| compound | space group | system | method | remark | result |
|---|---|---|---|---|---|
| BiTaO4 | P-1 | Cd substituting for Bi (site 1 of 2), 1 in 4 | TASK | - | total magnetic moment per cell 0.998 Bohr magnetons; largest atomic spin magnetic moment 0.202 Bohr magnetons |
| RbFeS$_2$ | Immm | Ni substitutional on Fe, substituted fraction x = 1/8 | LDA | - | total magnetic moment per cell 2 Bohr magnetons; largest atomic spin magnetic moment 3.035 Bohr magnetons |
| Ba$_4$PI$_5$ | P$\bar{1}$ | Te substitutional on I (site 3 of 3), substituted fraction x = 1/15 | optB86b-vdW | - | total magnetic moment per cell 1.002 Bohr magnetons |
| In3Ga5Se6S2 | Pm | Si substituting for Ga (site 4 of 5), 1 in 10 | r²SCAN+D3(BJ)-ATM | doubtful | total magnetic moment per cell 0.111 Bohr magnetons; largest atomic spin magnetic moment 0.018 Bohr magnetons |
| Mg$_2$OS | Pmmn | neutral Mg self-interstitial, 32-atom simulation cell | PBEsol | doubtful: the moment doesn't fit the electron count, so bands are partly filled on this k-mesh | total magnetic moment per cell 0.738 Bohr magnetons; largest atomic spin magnetic moment 0.121 Bohr magnetons |
| Zn$_6$Se$_5$Te | P31m | neutral Zn vacancy (site 2 of 3), 36-atom simulation cell | LDA | - | total magnetic moment per cell 0.000 Bohr magnetons; largest atomic spin magnetic moment 0.000 Bohr magnetons |
| FeGaAl | I4mm | neutral Fe-on-Ga antisite, 27-atom cell | PBEsol+SOC | doubtful: the moment doesn't fit the electron count, so bands are partly filled on this k-mesh | total magnetic moment per cell 5.294 Bohr magnetons; largest atomic spin magnetic moment 2.707 Bohr magnetons; maximum magnitude of the site-projected orbital moment 0.055 Bohr magnetons |
| WMo$_3$Se$_4$Te$_4$ | - | neutral antisite Mo on the Se sublattice (site 3 of 4) in a sheet, 72-atom simulation cell | HSEsol | - | total magnetic moment per cell 2 Bohr magnetons; largest atomic spin magnetic moment 2.083 Bohr magnetons |
| Ba$_6$Ni$_5$O$_{15}$ | R32 | neutral Ni vacancy (site 1 of 3), 26-atom simulation cell | PBEsol+U | - | total magnetic moment per cell 2 Bohr magnetons; largest atomic spin magnetic moment 0.337 Bohr magnetons |
| Ba$_3$Sr$_4$O$_7$ | Immm | P substitutional on O (site 4 of 4), substituted fraction x = 1/14 | PBEsol | - | total magnetic moment per cell 1 Bohr magnetons; largest atomic spin magnetic moment 0.567 Bohr magnetons |
| La$_3$LuO$_6$ | R$\bar{3}$ | N substitutional on O (site 1 of 2), substituted fraction x = 1/24 | r2SCAN | - | total magnetic moment per cell 1 Bohr magnetons; largest atomic spin magnetic moment 0.752 Bohr magnetons |
| Ta2O5 | Pmmn | Rh substituting for Ta, 12.5% Rh | LDA | - | total magnetic moment per cell 2 Bohr magnetons; largest atomic spin magnetic moment 0.822 Bohr magnetons |
| zircon-type LaVO$_4$ | - | Sc substitutional on vanadium, substituted fraction x = 1/6 | EV93 | doubtful: the moment doesn't fit the electron count, so bands are partly filled on this k-mesh | total magnetic moment per cell 1.376 Bohr magnetons; largest atomic spin magnetic moment 0.239 Bohr magnetons |
| Mg$_2$Zn$_4$SeTe$_5$ | P3m1 | neutral antisite Zn on the Te sublattice (site 5 of 5), 36-atom simulation cell | r²SCAN+D3(BJ)-ATM | doubtful | total magnetic moment per cell 2 Bohr magnetons |
| SrZnO$_2$ | R$\bar{3}$m | P substitutional on O, substituted fraction x = 1/14 | r2SCAN | - | total magnetic moment per cell 1 Bohr magnetons; largest atomic spin magnetic moment 0.350 Bohr magnetons |
| Ba$_2$H$_2$O$_2$ClI | P3m1 | S substitutional on Cl, substituted fraction x = 1/4 | PBEsol | - | total magnetic moment per cell 0.955 Bohr magnetons; largest atomic spin magnetic moment 0.338 Bohr magnetons |